MgTiNiIr (F-43m) by r²SCAN => electrons per atom (filled shells, Ti 3d) 2.9, band centre from the Fermi level (filled shells, Ti 3d) -2.70 eV, electrons per atom (filled shells, Ni 3d) 8.9, band centre from the Fermi level (filled shells, Ni 3d) -2.29 eV, electrons per atom (filled shells, Ir 5d) 8.3, band centre from the Fermi level (filled shells, Ir 5d) -3.35 eV
RbUO3F (P21/m) by r²SCAN => electrons per atom (filled shells, O 2p) 4.5, band centre from the valence band top (filled shells, O 2p) -2.20 eV, electrons per atom (filled shells, F 2p) 5.5, band centre from the valence band top (filled shells, F 2p) -3.28 eV